We ran r2SCAN with HSE06 band edges on Mo on Mg's site in MgZn3Se4 (P-43m) (an ordered alloy) (remark: a charge may not be stable) and found that its lowest stable charge state is -1 e.
We ran HSE06 on the phosphorus interstitial in Ge4Se3S (P-1, #2) (an ordered alloy) (remark: a lower state may be missing; a further charge may be stable; this method missed its lab check) and found that its lowest stable charge state is -1 e.